Calculated properties

Crystal; Space group; System; Method; Remark; Result
SnPtSe4; C2/m; sheet, 1 layer; GGA-PBE; -; CBM depth below vacuum 4.65 eV
Si7Ge; P-43m; -; GFN1-xTB (tight binding); -; "G_H 44.79 GPa; Young's modulus (Voigt–Reuss–Hill average) 113.7 GPa; ΔE_mix vs. Fd-3m Ge and Fd-3m Si -53.68 meV/atom; ν_H 0.269; theoretical Vickers hardness (H_v, empirical model) 6.763 GPa; isotropic aggregate V_P 7.517 km s⁻¹"
LiHg2Bi; Fm-3m; neutral Li vacancy, 32-atom cell, from the pure elements; PET-MAD-S 1.6 (machine-learned potential); -; formation energy E_f 0.84 eV
Nb2WCrN2; P4mm; -; GGA-PBEsol; -; N(E) within ~0.2 eV of E_F 0.331 states/eV per atom
α-Si₃N₄; P31c; sulfur replacing nitrogen (site 4 of 4), 1 in 16; r²SCAN; doubtful: the moment doesn't fit the electron count, so bands are partly filled on this k-mesh; "net spin magnetisation per cell 0.894 μ_B; max. atomic spin moment m_s 0.070 μ_B"
Na₂Cu₄S₃; C2/m; neutral sulfur vacancy (site 3 of 3), 36-atom cell, from the pure elements; DFT-LDA; doubtful: it includes the strain energy of another functional's geometry; formation energy E_f 2.88 eV
La₂ScInO₆(010); P2₁/c; 11.7 Å film; B3LYP; -; CBM depth below vacuum 2.20 eV
Y₃In₃Al₂N₈; Cm; -; SevenNet-0+D3(BJ) (machine-learned potential); -; "G_H 65.32 GPa; Young's modulus (Voigt–Reuss–Hill average) 173.3 GPa; ν_H 0.326; isotropic aggregate V_P 6.222 km s⁻¹; shear sound speed (polycrystalline) 3.160 km s⁻¹; Debye temperature from elastic wave velocities 456.4 K"